Simulation summary

| Compound | Space group | System | Method | Remark | Result |
|---|---|---|---|---|---|
| KSrNb2O6 | Cmmm | substitutional C impurity at the O site (CO) (site 1 of 2), on 1 of 18 sublattice sites | r²SCAN | - | substitution energy 6.23 eV |
| NiAl2 | - | (100) slab, ~13 Å slab cut parallel to {111} of the cubic parent structure, with In occupying the outermost Al sites | PBEsol | doubtful: the cells may differ in a second way, such as a distortion that only some of them made, so their differences needn't come from the stated change | mean distance to the nearest neighbour 2.520 Å; height between the outermost atoms 12.48 Å; distance from a replaced site to the nearest atom of the rest of the film 2.911 Å |
| KTlCdSnTe4 | I222 | - | MS1 | doubtful: it includes the strain energy of another functional's geometry | formation energy -0.49 eV/atom |
| Y6C3Se2 | C2/m | neutral vacancy on the Se sublattice (VSe), pure-element reservoirs, 33-atom supercell | LDA | doubtful: it includes the strain energy of another functional's geometry | formation energy 4.66 eV |